DFT results

At the DFT (r2SCAN) level, Pb5SnS6 in C2/m shows an enthalpy of formation of -0.6 eV atom⁻¹. At the DFT-PBEsol level, Co₂U in Fd3̄m, No. 227 shows an enthalpy of formation of -0.2 eV atom⁻¹. According to hybrid DFT (HSE06), Mg₃CdS₃Se in Pmm2, No. 25 (remark: doubtful: it includes the strain energy of another functional's geometry) has an enthalpy of formation of -1.3 eV atom⁻¹. At the DFT (r2SCAN) level, CuAgS₂ in P2₁/c, No. 14 shows an enthalpy of formation of -0.1 eV atom⁻¹.